Computed values

* HfS2Cl2, Te substituting for Cl in a sheet, 1 in 12: r2SCAN electron affinity χ 5.24 eV
* Rb2AuCuTe2, slab model of the (100) surface, ≈8-Å-thick layer with the outermost Rb substituted by Tl, indices in the ordered crystal's lattice basis: HSE06 electron affinity χ 4.18 eV
* Si7C [I-42m], (100) surface plane, slab thickness = 5.2 Å: r2SCAN+rVV10 electron affinity χ 4.28 eV
* LaSO [Cmce], (110) surface plane, slab thickness = 8.0 Å: PBEsol electron affinity χ 1.72 eV